DFT results

TASK predicts that a Ga vacancy near the interface of pseudomorphic Al0.5Ga0.5N on GaN(0001) (1.6 Å into the GaN from interface 2, the N face, (000-1), of GaN against Al0.5Ga0.5N, at a site bonded to 4 N) (remark: one site in one model; the defect moves or rebonds away from this site; not converged with the cell's size; the same calculation in HSE06 missed its lab check) has an E_t − E_v (+3/0), GaN of 0.12 eV.
HSE06 hybrid DFT predicts that an N vacancy near the interface of Si3N4 on the polar faces of GaN (6.0 Å into the GaN from interface 2, the N face, (000-1), of GaN against Si3N4) (remark: one site in one model; this method missed its lab check) has an E_t − E_v (+3/+1), GaN of 0.32 eV, an E_t − E_v (+1/0), GaN of 3.09 eV and an E_t − E_v (0/-1), GaN of 3.19 eV.
HISS gives an O vacancy near the interface of SiO2 on the polar faces of GaN (2.5 Å into the amorphous SiO2 from interface 1, the Ga face, (0001), of GaN against SiO2) (remark: one site in one model; a metastable level in HSE06; the defect moves or rebonds away from this site; the same calculation in HSE06 missed its lab check) an E_t − E_v (+2/+1), GaN of 2.94 eV.
r2SCAN meta-GGA predicts that a Ga vacancy near the interface of pseudomorphic Al0.25Ga0.75N on GaN(0001) (6.2 Å into the GaN from interface 1, the Ga face, (0001), of GaN against Al0.25Ga0.75N, at a site bonded to 4 N) (remark: one site in one model; the same calculation in HSE06 missed its lab check) has an E_t − E_v (0/-1), GaN of 0.95 eV, an E_t − E_v (-1/-2), GaN of 1.34 eV and an E_t − E_v (-2/-3), GaN of 1.75 eV.
TASK predicts that a Ga dangling bond (backed by three N) with Ge in place of the Ga near the interface of HfO2 on GaN(0001) (0.7 Å into the GaN from interface 1, the Ga face, (0001), of GaN against HfO2) (remark: one site in one model; the same calculation in HSE06 missed its lab check) has an E_t − E_v (+2/+1), GaN of 0.71 eV and an E_t − E_v (+1/0), GaN of 1.19 eV.
HISS gives an O interstitial near the Al2O3/GaN(0001) interface (0.0 Å into the GaN from interface 2, the N face, (000-1), of GaN against Al2O3, bonded to 3 Ga at charge +2, bonded to 3 Al at charge -2) (remark: one site in one model; includes a wider rearrangement of the stack; the defect moves or rebonds away from this site; its depth differs with its charge; the same calculation in HSE06 missed its lab check) an E_t − E_v (+2/0), GaN of 1.74 eV.
r2SCAN meta-GGA predicts that vacant O site near the boundary between Al2SiO5 and GaN(0001) (1.1 Å into the amorphous Al2SiO5 from interface 2, the N face, (000-1), of GaN against Al2SiO5, at a site bonded to 2 Al + 1 Si) (remark: one site in one model; one charge is only metastable; a lower structure may be missing; the same calculation in HSE06 missed its lab check) has an E_t − E_v (+2/+1), GaN of 2.43 eV.